Computed values

r²SCAN run on B1 Rh2 (001) surface (#58), 9.4 Å thick film finished: density of electronic states g(E) within roughly 0.2 eV on either side of the Fermi level = 0.987 states/eV per atom
r2SCAN+rVV10 run on F6 Ra1 Sr2 (100) surface (#139), 8.4 Å thick film finished: calculated lowest direct bandgap = 6.105 eV
HSE run on Au4 Ba1 In6 (#187) (remark: doubtful) finished: density of electronic states g(E) within roughly 0.4 eV on either side of the Fermi level = 0.348 states/eV per atom
r²SCAN run on Hf1 N2 Zn1 (110) surface (#122), 5.0 Å thick film finished: electron affinity (EA) = 2.48 eV
DD-PBE0 run on ordered Mg0.125Zn0.875O (#5), neutral zinc monovacancy (site 1 of 4), 32-site supercell finished: total magnetization of the cell = 2 Bohr magnetons, maximum local spin moment = 0.556 Bohr magnetons
r²SCAN run on Cl5 Nb1 Rb2 Se1 (#107), neutral rubidium monovacancy, relative to the pure elements, supercell of 36 atoms finished: formation energy E_f = 5.02 eV
DFT-LDA run on Ba3 Nb2 O9 Sr1 (#164), rhenium dopant on a niobium site, doped with 25% rhenium finished: total magnetization of the cell = 1.972 Bohr magnetons, maximum local spin moment = 1.148 Bohr magnetons
PET-OMAD-S (machine-learned potential) run on Ba2 Ga1 Se1 (001) surface (#63), 6.8 Å thick film finished: γ_surf = 0.52 J m-2
r²SCAN run on Cl2 Mo1 O2, hydrogen dopant on an oxygen site (site 2 of 2) in a sheet, substitution level 1/8 (remark: doubtful: the result may have an error that comes from the set-up or the analysis) finished: maximum local spin moment = 0.380 Bohr magnetons
GGA-PBEsol run on Ta3AlC2 (P63/mmc), In substituting for Ta (3-fold site), 1 in 24 finished: substitution energy = 4.02 eV
GGA-PBEsol run on Hf1 In1 Pt1 Rh1 (#119) finished: formation energy from the elements = -0.80 eV atom⁻¹
HSE run on Pt5Zn4Ga (P4/mmm), (101) surface, 8.4 Å film (remark: doubtful: it includes the strain energy of another functional's geometry) finished: γ_surf = 1.69 J m-2